Task: estimate the r2SCAN meta-GGA result for an O atom (bonded to 1 In and 3 Zn; 3.85 Å from the defect) at an O vacancy holding one H (charge -1; as H on metal; the missing O was bonded to 3 In and 1 Ga; nearest metals Ga at 1.5 Å, Zn at 1.9 Å, Ga at 2.2 Å, Zn at 3.2 Å and Ga at 3.3 Å) in InGaZnO4 in the amorphous state (remark: not checked against measurements; a learned potential made the glass; metals trap two of the electrons, and in HSE06 such forms are almost never as stable as charge +1; without the cell's charged background, about 0.2 eV higher per unit of positive charge; with the core hole its sign may differ).
Answer: O 1s binding energy shift in the initial-state approximation, relative to the O mean in the pristine film 0.12 eV and change in the atom's initial-state O 1s binding energy on introducing the defect 0.10 eV

Task: estimate the r2SCAN meta-GGA result for an O atom (bonded to 2 In and 1 Zn; to 3 In and 1 Zn without the defect; 3.16 Å from the defect) at interstitial H (charge -1; as a hydroxyl; nearest metals Zn at 2.5 Å, Ga at 2.6 Å, Zn at 2.6 Å, Zn at 2.6 Å and In at 2.7 Å) in amorphous InGaZnO_x (In/Ga/Zn molar ratio 3/1/2) (remark: not checked against measurements; a learned potential made the glass; it may ionize in a larger cell; metals trap two of the electrons, and in HSE06 such forms are almost never as stable as charge +1; includes a lasting rearrangement of the glass; without the cell's charged background, about 0.2 eV higher per unit of positive charge; with the core hole its sign may differ).
Answer: O 1s binding energy shift in the initial-state approximation, relative to the O mean in the pristine film 0.17 eV and change in the atom's initial-state O 1s binding energy on introducing the defect -0.65 eV